compound; symmetry; case; functional; calculated smallest direct gap [eV]
BaYAuTe3; Cmcm; on the lattice of BaLaAuTe3; r²SCAN; 1.264